According to DFT-PBEsol, the (010) surface of CaMgF4 (Cmmm) (3.6 Å film) has an E_vac − E_VBM of 6.79 eV.